{"compound": "Ca5Ge3", "space_group": "I4/mcm", "system": "Pb substituting for Ge (8-fold site), 1 in 12", "method": "MS-PBEl", "density of states within about 0.4 eV of the Fermi energy [states/eV per atom]": 0.474}